| Crystal | System | Theory | Remark | Result |
|---|---|---|---|---|
| surface decomposition of Ru(CH2CHCHCH2)* to Ru* + CH2CHCHCH2* over Ru(0001) | - | harmonic transition-state theory on RPBE//rev-vdW-DF2 | - | lg(k_fwd/s⁻¹) at 200 °C 5.2; lg(k_fwd/s⁻¹) at 300 °C 6.5; lg(k_fwd/s⁻¹) at 400 °C 7.5; lg(k_rev/s⁻¹) at 300 °C, site-normalised, unit coverages 7.4 |
| reaction Ti(N(CH3)2)2Cl2* + SiCl3* → Ti(N(CH3)2)2Cl* + SiCl4* on Si-terminated C54-TiSi2(111) | - | harmonic transition-state theory on rev-vdW-DF2 | this method missed its lab check on barriers; further bonds break past the saddle | log10 k_fwd (s⁻¹ per site, unit coverages) at 200 °C -2.8; log10 k_fwd (s⁻¹ per site, unit coverages) at 300 °C 0.1; log10 k_fwd (s⁻¹ per site, unit coverages) at 400 °C 2.1; lg(k_rev/s⁻¹) at 300 °C, site-normalised, unit coverages 9.8 |
| Ti(NH)F* + H* -> Ti(NH)* + HF* on N/Ti-terminated TiN (100) | - | harmonic transition-state theory on r2SCAN+rVV10//rev-vdW-DF2 | the same calculation in rev-vdW-DF2 missed its lab check on barriers; freeing the products takes more than this barrier; a reactant or product has no intact minimum | log10 k_fwd (s⁻¹ per site, unit coverages) at 200 °C -15.5; log10 k_fwd (s⁻¹ per site, unit coverages) at 300 °C -10.4; log10 k_fwd (s⁻¹ per site, unit coverages) at 400 °C -6.8 |
| reaction Rh(cod)(Cp)* → Rh(cyclo[CCHCHCHCH])(cod)* + H* on Rh(111) precovered with 10.2 H per nm² | 1.57 nm² cell, cod: 1,5-cyclooctadiene | harmonic transition-state theory on r2SCAN+rVV10//rev-vdW-DF2 | the same calculation in rev-vdW-DF2 missed its lab check on clean surfaces' barriers; the barrier may be too high, as the path starts above the reactants' lowest state; the slab's lower magnetic state isn't used; may be too fast, as any rise to the separated fragments isn't counted | lg(k_fwd/s⁻¹) at 200 °C 9.5; lg(k_fwd/s⁻¹) at 300 °C 10.2; lg(k_fwd/s⁻¹) at 400 °C 10.6 |